{"formula": "K₂MgSnI₆", "sg": "R3", "xc": "r²SCAN+rVV10", "magnetic moment [μ_B/atom]": 0.0}